compound & system & method & remark & band velocity relative to the undoped band's (corrected for the array's band folding, at the Fermi surface) & spectral weight kept by the unfolded band (at the Fermi surface) [%] & share of the band on Be (at the Fermi surface) [%] & share of the band on the replaced atom before doping (at the Fermi surface) [%] \\
\hline
Be-doped AlP (F-43m, 3.8×10²⁰ cm⁻³, 1.56% of Al sites substituted) & periodically doped with neutral impurities, r2SCAN cell parameters from before doping, excluding SOC & HSE06 on r2SCAN geometries & not checked against measurements & 0.98 & 93 & 1.0 & 0.3 \\